Simulation summary

* gas-phase dissociation TeMe(NHtBu)⁺ → Te(NHtBu) + CH3⁺: ωB97M-V//ωB97X-D3(BJ) (remark: not checked against measurements; the ion is at best metastable) reaction energy for dissociation at 0 K 4.71 eV
* gas-phase dissociation Ti(CH2Ph)Cl3⁻ → Ti(CH2Ph)Cl2 + Cl⁻: ωB97M-V//ωB97X-D3(BJ) (remark: not checked against measurements) reaction energy for dissociation at 0 K 2.73 eV
* gas-phase dissociation As(NEt2)2(OH)⁺ → As(NEt2)(OH)⁺ + NEt2: ωB97M-V//ωB97X-D3(BJ) (remark: not checked against measurements) reaction energy for dissociation at 0 K 1.40 eV
* bond cleavage in isolated Co(CF3)(CO)3⁻ giving Co(CO)3⁻ + CF3: ωB97M-V//ωB97X-D3(BJ) (remark: not checked against measurements; far from the other functionals; the double hybrid and the other functionals disagree) reaction energy for dissociation at 0 K 2.96 eV
* the gas-phase dissociation SiCl3(iPr-amd)⁺ → SiCl2(iPr-amd) + Cl⁺, iPr-amd: N,N'-diisopropylacetamidinato: ωB97M-V//ωB97X-D3(BJ) (remark: not checked against measurements) reaction energy for dissociation at 0 K 9.34 eV
* gas-phase dissociation SiF3(iPr-amd)⁻ → SiF3 + iPr-amd⁻, iPr-amd: N,N'-diisopropylacetamidinato: ωB97M-V//ωB97X-D3(BJ) (remark: not checked against measurements; the ion is at best metastable; a dipole-bound anion wouldn't show in this basis) reaction energy for dissociation at 0 K 2.91 eV
* gas-phase dissociation Cu(acac)(NMe3)⁺ → Cu(acac)⁺ + NMe3, acac: acetylacetonato: ωB97M-V//ωB97X-D3(BJ) (remark: not checked against measurements; the double hybrid and the other functionals disagree) reaction energy for dissociation at 0 K 2.65 eV
* gas-phase dissociation Y(NH2)(NMe2)2⁺ → Y(NH2)(NMe2) + NMe2⁺ (rearranged): ωB97M-V//ωB97X-D3(BJ) (remark: not checked against measurements) reaction energy for dissociation at 0 K 2.39 eV
* gas-phase dissociation ScCl3(thf)⁺ → ScCl3 + THF⁺, thf: tetrahydrofuran: ωB97M-V//ωB97X-D3(BJ) (remark: not checked against measurements) reaction energy for dissociation at 0 K 1.08 eV
* gas-phase dissociation Pt(OH)(dmap)⁺ → Pt(dmap)⁺ + OH, dmap: 1-dimethylamino-2-propoxo: ωB97M-V//ωB97X-D3(BJ) (remark: not checked against measurements) reaction energy for dissociation at 0 K 3.06 eV
* gas-phase dissociation Hf(EtCp)(NMe2)⁺ (rearranged) → Hf(EtCp) + NMe2⁺ (rearranged): ωB97M-V//ωB97X-D3(BJ) (remark: not checked against measurements) reaction energy for dissociation at 0 K 4.43 eV
* gas-phase dissociation Zr(NHtBu)(OMe)3⁺ → Zr(OMe)3⁺ + NHtBu: ωB97M-V//ωB97X-D3(BJ) (remark: not checked against measurements) reaction energy for dissociation at 0 K 2.50 eV